RPBE//rev-vdW-DF2 gives HCOO/Ru(10$\bar{1}$1) (simulation cell of 0.93 nm² in the surface plane) an average formation energy per adsorbate at a coverage of 1.1 nm⁻², relative to gas-phase H$_{2}$O, CH$_{4}$ and H$_{2}$ of 1.34 eV, an average formation energy per adsorbate at a coverage of 2.2 nm⁻², relative to gas-phase H$_{2}$O, CH$_{4}$ and H$_{2}$ of 1.35 eV, an average formation energy per adsorbate at a coverage of 3.2 nm⁻², relative to gas-phase H$_{2}$O, CH$_{4}$ and H$_{2}$ of 1.47 eV, an average formation energy per adsorbate at a coverage of 4.3 nm⁻², relative to gas-phase H$_{2}$O, CH$_{4}$ and H$_{2}$ of 1.49 eV, an average formation energy per adsorbate at a coverage of 5.4 nm⁻², relative to gas-phase H$_{2}$O, CH$_{4}$ and H$_{2}$ of 1.58 eV and an average formation energy per adsorbate at a coverage of 6.5 nm⁻², relative to gas-phase H$_{2}$O, CH$_{4}$ and H$_{2}$ of 1.66 eV. LC-ωPBE-D3(BJ)/SMD//B3LYP-D4 with no outer waters gives the aqueous equilibrium [Ag(CN)(H2O)2] + CN⁻ ⇌ [Ag(CN)2]⁻ + 2 H2O (ligand, in any protonation state: cyanide) (remark: the same calculation in ωB97M-V/SMD missed its lab check; the method's mean absolute error on like measurements is 8.8 log units) a log10 of the stability constant at 25 °C of 18.1. transition-state theory on r²SCAN+rVV10 predicts that the reaction O-H* + Ru(acac)2(CO)2 → O-Ru(acac)(CO)2* + Hacac (Ru(acac)2(CO)2 = bis(acetylacetonato)dicarbonylruthenium) on amorphous WO3 with 4.1 OH per nm² (a model of tungsten's native oxide) (1.46 nm² cell, gas at 10 Pa) (remark: not checked against measurements; one patch of a glass that a learned potential made) has a −k$_{B}$ d ln k$_{des}$/d(1/T) of the gaseous product at 250 °C of 0.77 eV, a log10 of the product desorption prefactor in s⁻¹ (250 °C) of 18.6 and a base-10 logarithm of the product desorption rate constant in s⁻¹ at 250 °C of 11.2. ωB97M-V/SMD//B3LYP-D4 predicts that the first intermediate in the aqueous cleavage of the Si-Si bond of SiH2F-SiH3 (a cluster model of silicon) by water (3 further explicit waters, in pure water, associative path; at this point: adduct) has a Si-Si Wiberg bond order (bond to the leaving group) of 0.95, a central Si atomic charge (IAO) of 0.93 e, a q$_{IAO}$(leaving Si) of 0.31 e and a new-bond Si–O Wiberg index of 0.46.